PET-OMat-S (machine-learned potential) gives Ti3Co2RuSi3 in Cm a volume of 15.2 A^3/atom. DFT-LDA predicts that C4H4Cl2HgN2O in P21/c (remark: doubtful: the result may have an error that comes from the set-up or the analysis) has an electron effective mass of 2.72 m_0. vdW-DF-cx predicts that Mo2NiAs in P21/m (remark: doubtful: it includes the strain energy of another functional's geometry) has a ΔEf of -0.05 eV per atom. HSE predicts that cubic double perovskite Ba2UZnO6 (under biaxial strain of +1.5% in the (001) plane) has a calculated band gap Eg of 3.57 eV. r²SCAN predicts that Ta5TiGa2C2 in Amm2 has a volume of 14.5 A^3/atom. MACE-MPA-0 (machine-learned potential) gives La3AgN3 in P4/mmm a GH of 47.41 GPa, a Hill-averaged Young's modulus of 122.0 GPa, a second-order elastic constant C11 of 158.9 GPa, a second-order elastic constant C12 of 55.25 GPa, a second-order elastic constant C13 of 60.45 GPa and a second-order elastic constant C33 of 189.3 GPa. r²SCAN predicts that AgCu3Au3In in P-6m2 (under an applied pressure of 6 GPa) has a N(E) within ~0.2 eV of EF of 0.212 states/eV per atom. GGA-PBEsol predicts that BeCd5S4Te2 in P3m1 has a GH of 17.21 GPa, a Hill-averaged Young's modulus of 46.82 GPa, a second-order elastic constant C11 of 77.36 GPa, a second-order elastic constant C12 of 44.21 GPa, a second-order elastic constant C13 of 40.07 GPa and a second-order elastic constant C33 of 102.7 GPa.